DFT results

C14 Mg2Lu was studied in DFT-HSE06 (remark: doubtful: it includes the strain energy of another functional's geometry), where its enthalpy of formation equals -0.1 eV atom⁻¹.
Within HISS+SOC, the (100) facet of HfNb2Si2 (P4/mbm, tetragonal) (10.2 Å film) is found to have a vacuum work function of 4.0 eV.
Within DFT-r2SCAN, TiNb2V2B6 (Cmmm, orthorhombic) is found to have an a of 3.059 Å, a length of lattice vector b of 22.10 Å and a c-axis length of 3.184 Å.
Within HSE06+D3(BJ), ZrTiSnS6 (R3) (remark: doubtful: it includes the strain energy of another functional's geometry) is found to have an enthalpy of formation of -1.3 eV atom⁻¹.
Within DFT-r2SCAN, the (11-20) facet of CrRu3 (P-6m2, hexagonal) (8.0 Å film) is found to have an average DOS within approximately ±0.2 eV of the Fermi level of 1.059 states/eV per atom.
A (110)-oriented film of Nb2IrPd (about 8 Å thick, with Ta for the outermost Nb) was studied in TM, where its vacuum work function equals 4.4 eV.
Within DFT-HSE06, MgZrIrAl (F-43m, cubic) is found to have an a of 6.404 Å.
Tin incorporated on the arsenic sublattice (site 2 of 3) in Ga6As5Sb (Pmm2, orthorhombic) (1 in 20) was studied in DFT-PBEsol, where its calculated occupied-unoccupied gap equals 0.000 eV.